DFT results

Compound  Functional  γ<sub>surf</sub> [J m⁻²]
orthorhombic SrIrO<sub>3</sub>(001)  r2SCAN meta-GGA  1.32